- Eu3Rh8B6 (Fmmm): PBEsol, Reuss's bound at 300 K Reuss bulk modulus at 300 K by PBEsol 181.4 GPa
- Bi4O7 (#19): r2SCAN, of the electrons alone, at long wavelengths refractive index 2.551, birefringence 0.128
- Zn2Ge2AsP3 (#42): r2SCAN+D4 mean electron mass 0.17 electron masses
- Sr4Ga5Al3O16 (#1), start: r²SCAN: GW (G0W0 from r2SCAN) calculated band gap 6.37 eV
- Pb2PoTe (R-3m): r²SCAN electronic permittivity 28.33
- GeBrF (#4): r2SCAN+rVV10 net moment 0.00 μB per atom
- LiSrBr3 (#161): r²SCAN static permittivity 9.0
- Ho2MgSi2 (P4/mbm): r²SCAN energy of formation -0.78 eV per atom
- MgAl2Te2S2 (R-3m): r2SCAN+rVV10 energy of formation -1.04 eV per atom
- CaCuO3 (#221): r²SCAN density 4.78 g/cm³, energy above competing phases 212 meV/atom, cohesive energy 4.39 eV/atom, states at Fermi level 0.51 per eV per atom
- cesium fluoroborate (#125): r²SCAN electronic permittivity 1.89, lowest optical vibration -39 cm⁻¹, highest vibration at Γ, with the longitudinal shift 1121 cm⁻¹
- TaOI2F (Immm): r2SCAN+rVV10 volume 26.5 Å³ per atom
- KPH2 (#11): r2SCAN+rVV10 energy of formation -0.35 eV per atom
- indium oxybromide (#59): r2SCAN+rVV10 volume 21.2 Å³ per atom
- HfSeS (#156), temperature: 300: Boltzmann equation in PET-MAD, on a structure that the potential relaxed and DFT didn't mean lattice thermal conductivity at 300 K by the Boltzmann equation in a learned potential 8.03 W/(m K), lattice thermal conductivity in its best direction at 300 K by the Boltzmann equation in a learned potential 11.59 W/(m K), lattice thermal conductivity in its worst direction at 300 K by the Boltzmann equation in a learned potential 0.92 W/(m K), ratio of the best direction's lattice thermal conductivity to the worst's at 300 K by the Boltzmann equation in a learned potential 12.55, mean lattice thermal conductivity with one isotope of each element at 300 K by the Boltzmann equation in a learned potential 8.09 W/(m K), mean width of the phonons, as a share of their frequency, at 300 K by the Boltzmann equation in a learned potential 3.3 %
- NH4Cl3 (#160): r²SCAN density 1.84 g/cm³, energy above competing phases 46 meV/atom, cohesive energy 2.76 eV/atom
- lutetium oxysulfide (#164): r²SCAN hole mass in the heaviest direction 7.27 mₑ, holes' distance to the next band at their edge 0.00 eV, electrons' least distance to the next band, among the states near their edge 1.48 eV, holes' least distance to the next band, among the states near their edge 0.00 eV
- RbCu2TaS4 (#57): r²SCAN energy of formation -1.03 eV per atom
- La2NBr (#194): linear response in PBEsol electron-phonon coupling λ 0.15
- K2SnGeSb2 (#160): HSE06 calculated least direct gap 0.65 eV
- Ti2NH (#166): r²SCAN density 4.91 g/cm³, energy above competing phases 66 meV/atom, cohesive energy 5.36 eV/atom, states at Fermi level 0.35 per eV per atom
- RbIrO3 (#63), wavelength: 633, thickness: 10: r2SCAN, from the optical spectrum plasma energy of the free electrons 2.58 eV
- ReBe2 (#227): PBEsol density 11.72 g/cm³, states at Fermi level 0.34 per eV per atom [lab value: ReBe2 (P63/mmc): density 11.632 g/cm³ (X-ray density)]
- Na2BaSnS4 (#122): r²SCAN largest coupling of a longitudinal thickness vibration 0.1 %, largest longitudinal piezoelectric strain coefficient 2.2 pC/N, largest longitudinal piezoelectric stress coefficient 0.08 C/m², largest transverse coefficient e31,f of a clamped film 0.11 C/m², largest longitudinal piezoelectric voltage coefficient 22.5 mV m/N, largest harvesting figure e31,f²/ε 0.1 GPa
- OsIr3PtBe3 (#99): time-dependent r2SCAN main peak of electron energy loss by TDDFT 29.5 eV
- ThGeTe (#139): r2SCAN+D4 least plasma energy over polarisations 1.65 eV, plasmonic quality −ε1/ε2 at 633 nm 0.00, reflectance at 633 nm 33 %, share of sunlight that a flat surface absorbs 55 %, transmittance of daylight through a film 10 nm thick 35 %
- InZrTaN4 (Ima2): r²SCAN density 7.91 g/cm³, cohesive energy 6.14 eV/atom
- BaPbTi2O6 (P4mm), temperature: 300, bands: hse06, carriers: holes, doping: 19: strained cells' stresses (r2SCAN) longitudinal modulus, as AMSET was given it 162 GPa
- β-magnesium arsenide (#164): r2SCAN+rVV10 mean electron mass 0.32 electron masses
- TaOICl (#12), temperature: 300: r2SCAN+rVV10 share of the heat-carrying phonons' scattering that is by four-phonon collisions at 300 K by the Boltzmann equation in r2SCAN 9 %, free path beyond which half of the heat is carried at 300 K by the Boltzmann equation in r2SCAN 35.6 nm
- Y2InSi2 (P4/mbm): r2SCAN, from the optical spectrum plasma energy of the free electrons 3.65 eV
- LaMg2P2 (P-3m1): r2SCAN+rVV10 energy of formation -1.15 eV per atom